DFT results

YZn5 (P6/mmm), r2SCAN structure
functional: r²SCAN + Boltzmann transport with a constant mean free path
remark: not checked against measurements
transverse orbital magnetoresistance Δρ/ρ (averaged over three axes, with field times mean free path at 100 T nm): 2.3 %
transverse orbital magnetoresistance Δρ/ρ (averaged over three axes, with field times mean free path at 1000 T nm): 48 %
longitudinal orbital magnetoresistance Δρ/ρ (averaged over three axes, with field times mean free path at 100 T nm): 1.1 %
longitudinal orbital magnetoresistance Δρ/ρ (averaged over three axes, with field times mean free path at 1000 T nm): 19 %

solid C8H18Si2 (SMILES C[Si](C)(C)C#C[Si](C)(C)C), molecular solid, space group: P21/c, formula units per primitive cell: 2
functional: r²SCAN-D4//rev-vdW-DF2
remark: the same calculation in rev-vdW-DF2 missed its lab check on differences between like compounds
static sublimation energy (no vibrations): 73.3 kJ/mol
sublimation enthalpy at 298 K: 67.4 kJ/mol
D4 dispersion part of the static sublimation energy: 49.1 kJ/mol

gas-phase reaction Al(MeCp)(CH3)2 → Al(MeCp)(CH3) + CH3
functional: a collision-limit estimate on PBE0-D3(BJ) with Lindemann falloff
remark: not checked against measurements
log10 of an upper bound on the rate constant in s⁻¹ (300 °C, in 100 Pa of N2): -9.5

indium gallium oxide (amorphous, 2 In per 1 Ga), O vacancy (charge +1; the missing O was bonded to 2 In and 1 Ga; nearest metals Ga at 1.9 Å, In at 2.0 Å, In at 2.7 Å, In at 3.3 Å and In at 3.5 Å)
functional: r2SCAN
remark: not checked against measurements; a learned potential made the glass; it may ionize in a larger cell; this form is never the stable one in HSE06
standard deviation of the whole ESR pattern from In, Ga and H hyperfine splittings: 114.4 mT
standard deviation of the whole ESR pattern from In, Ga and H hyperfine splittings (without the nucleus that adds most): 51.9 mT
participation ratio of the spin (as a share of a cell of about 180 atoms): 0.052

vanadium disilicide (P6222), point defect v_V
functional: PBEsol
remark: the same calculation in r2SCAN missed its lab check on diffusion in compounds; a lower path may exist
migration barrier (in the basal plane): 4.85 eV
activation energy of diffusion, formation plus migration (in the basal plane, stoichiometric crystal at 300 °C): 6.95 eV
migration barrier (along c): 4.85 eV
activation energy of diffusion, formation plus migration (along c, stoichiometric crystal at 300 °C): 6.95 eV

wurtzite GaN (P63mc), P on N's site next to interstitial F, charge 0, spin 1/2, about Cs symmetry, nucleus: N with 4 Ga at 1.93 to 1.98 Å, 3.19 Å from the atom with the most spin
functional: r²SCAN on HSE06 geometries
remark: this charge is never the stable one; the sign means little, as η is near 1
quadrupole coupling eQVzz/h of ¹⁴N: -0.36 MHz

gas-phase dissociative electron attachment e⁻ + ZrCp(OH)2 → ZrCp(OH) + OH⁻
functional: r²SCAN-D4//ωB97X-D3(BJ)
remark: not checked against measurements
thermochemical threshold energy at 0 K: 3.71 eV

amorphous oxide with a metal composition of In:Ga:Zn = 1:3:6, Zn atom (with a share of the trapped electrons; neighbours O at 2.03, 2.03 and 2.05 Å; nearest metal Zn at 2.49 Å; 2.82 Å from the defect) at an O vacancy holding one H (charge -1; as H on metal; the missing O was bonded to 1 In and 2 Zn; nearest metals Zn at 1.8 Å, In at 2.1 Å, Zn at 2.8 Å, Zn at 2.8 Å and Zn at 3.0 Å)
functional: r2SCAN
remark: such values missed their lab check; a learned potential made the glass; it may ionize in a larger cell; metals trap two of the electrons, and in HSE06 such forms are almost never as stable as charge +1; the sign means little, as η is near 1
quadrupole coupling C_Q of ⁶⁷Zn: -11.2 MHz
field-gradient asymmetry η: 0.91

V_O in amorphous Ga-Zn-O (Ga:Zn = 1:2 at. ratio), N = 156 atoms, sample 4
functional: r²SCAN + transition-state theory
remark: a learned potential made the glass; not checked against measurements
log10 of the defect's diffusivity in cm²/s (charge +2, at 100 °C): -25.3
log10 of the defect's diffusivity in cm²/s (charge +2, at 200 °C): -19.7
log10 of the defect's diffusivity in cm²/s (charge +2, at 300 °C): -16.1
log10 of the defect's diffusivity in cm²/s (charge +2, at 400 °C): -13.6

bare W(110) versus amorphous Si3N4 with 4.3 NH2 and 4.3 NH per nm², initial uptake of HfCl4 after the inhibitor hexafluoroacetylacetone (enol) (100 Pa; a layer with a one-molecule gap in each cell wherever it stays), precursor pressure of 10 Pa
functional: transition-state theory on r²SCAN+rVV10 (no better than guessing on published processes)
remark: this method missed its lab check on sticking probabilities; first steps on ideal surfaces, not a film's selectivity; one patch of a glass that a learned potential made; the slab has a lower form; this approach missed its lab check on selectivity; uptake on Si3N4 may be too high; uptake on W(110) may be too high
log10 of the uptake rate on W(110) over that on Si3N4 (150 °C): 0.0
log10 of the uptake rate on W(110) over that on Si3N4 (250 °C): 0.5
log10 of the uptake rate on W(110) over that on Si3N4 (350 °C): 1.0

amorphous oxide with a metal composition of In:Ga:Zn = 1:2:1, O atom (bonded to 2 Ga and 1 Zn; 2.84 Å from the defect) at an O vacancy (charge 0; the missing O was bonded to 1 In, 2 Ga and 1 Zn; nearest metals In at 1.4 Å, Ga at 1.8 Å, Zn at 2.5 Å, Ga at 2.5 Å and Ga at 3.5 Å)
functional: r2SCAN
remark: not checked against measurements; a learned potential made the glass; with the core hole its sign may differ
initial-state O 1s binding-energy shift (relative to its element's mean in the defect-free film): 0.16 eV
initial-state O 1s binding-energy shift (relative to the same atom without the defect): 0.06 eV

Al3Y (P63/mmc), Al on Y's site
functional: r²SCAN + dilute-defect thermodynamics
remark: not checked against measurements
effective (Arrhenius) formation energy at 300 °C (stoichiometric crystal): 1.63 eV
effective (Arrhenius) formation energy at 300 °C (0.2 at.% excess Al): 0.00 eV
effective (Arrhenius) formation energy at 300 °C (0.2 at.% excess Y): 4.61 eV

gas-phase reaction TaF4(NEt2) → TaF3(NEt2) + F
functional: ωB97M(2)//PBE0-D3(BJ)
bond dissociation enthalpy at 298 K: 584.2 kJ/mol

H–Si(111) (one Si–H bond per top-layer atom), C atom (in C2H5O2; bonded to 3 H and C) of reacted acetic acid (turned into C2H5O2 (with H from the slab, on Si)), coverage 0.87 × 10¹⁴ cm⁻²
functional: HSE06 ΔSCF on r²SCAN+rVV10 geometries
remark: other products may be lower
core-level C 1s binding energy (from the vacuum level of the adsorbate-free surface, calibrated to one measured line): 290.04 eV

amorphous oxide with a metal composition of In:Ga:Zn = 5:1:3, In atom (with a share of the trapped electrons; neighbours O at 2.06, 2.17, 2.30 and 2.39 Å; nearest metal In at 2.92 Å; 1.68 Å from the defect) at an O vacancy (charge 0; the missing O was bonded to 3 In and 1 Zn; nearest metals In at 1.7 Å, In at 1.8 Å, In at 2.7 Å, Zn at 2.7 Å and In at 3.6 Å)
functional: HSE06 on r²SCAN geometries
remark: such values missed their lab check, which had only other elements; a learned potential made the glass; the sign means little, as η is near 1
quadrupole coupling C_Q of ¹¹⁵In: 256 MHz
field-gradient asymmetry η: 0.97

amorphous SiO2 with 4.1×10¹⁴ OH/cm², reaction [C2H3O2]* + MoF6 → F* + [C2H3O2]MoF5 at a full inhibitor layer of acetic acid (bound by AcOH + OH* → C2H3O2* + H2O; 3.4 per nm²), 1.45 nm² surface unit cell
functional: rev-vdW-DF2//r²SCAN+rVV10
remark: not checked against measurements; one patch of a glass that a learned potential made; the slab has a lower form
reaction energy (from the separated reactants to the adsorbed products): -0.61 eV

amorphous HfO2 with 6.7 OH per nm², reaction CH3S* + H* → MeSH at a full inhibitor layer of methanethiol (bound by MeSH + OH* → CH3S* + H2O; 3.3 per nm²), 1.19 nm² cell
functional: HSE06-D3(BJ)//r²SCAN+rVV10
remark: r2SCAN+rVV10 missed its lab check on layers' densities and losses; one patch of a glass that a learned potential made
reaction energy (to the adsorbed products): 0.87 eV
reaction energy (to the separated products): 2.34 eV
desorption energy of the gaseous product: 1.47 eV

Br substituting for one Ir atom in the outermost plane of stepped Ir(211), Br moves off-site on relaxation
functional: BEEF-vdW on rescaled rev-vdW-DF2 geometries
remark: the same calculation in rev-vdW-DF2 missed its lab check on pure metals
substitution energy (Br taken from gaseous HBr minus ½ H2, Ir returned to solid Ir): -1.21 eV
segregation energy (from the like site 4.6 Å deep, negative if this site is favored): -6.18 eV

2H-molybdenum ditelluride, point defect Ge_Te
functional: DD-RSH-CAM
remark: a charge may not be stable; a lower state may be missing; a further charge may be stable
lowest stable charge: -1 e

interstitial H near the Si(111)/SiO2 interface, amorphous SiO2 layer, 5.3 Å away from interface 2, bonded to 1 oxygen when the charge is +1 and to 1 silicon when it is -1
functional: r2SCAN
remark: one site in one model; one charge is only metastable; the same calculation in HSE06 missed its lab check
transition level above valence band of Si (+1/0): 1.09 eV

iridium monosilicide (Pnma), freestanding 0.55-nm-thick (100)-oriented thin film, 6 atomic planes, both surfaces ending in Si 1.00 Å above the adjacent Ir plane as cut
functional: PBEsol on rescaled r²SCAN geometries
remark: not checked against measurements
excess energy over the bulk crystal (0 K): 0.898 eV/atom
excess energy per nominal surface area (0 K): 2.84 J/m²

gaseous ScCl2, name: scandium dichloride
functional: ωB97M-V//ωB97X-D3(BJ)
remark: not a one-electron transition, so may not be a spectrum's first strong band
change in the anion's energy on relaxing from the neutral's geometry: 0.00 eV

cobalt disilicide (Fm-3m), randomly distributed substitutional B on Si sites, Si-site fraction 4%, overall site fraction 2.9/100
functional: PBEsol
density of states at the Fermi level: 0.33 states/(eV atom)

isolated system of one neutral phosphorus atom and one neutral barium atom, lowest electronic state found, positive when Ba carries the partial positive charge
functional: scalar-relativistic r²SCAN
dipole moment (0.6 Å apart): 2.47 D
dipole moment (0.7 Å apart): 2.86 D
dipole moment (0.8 Å apart): 4.22 D
dipole moment (0.9 Å apart): 4.59 D
dipole moment (1 Å apart): 3.44 D
dipole moment (1.1 Å apart): 2.60 D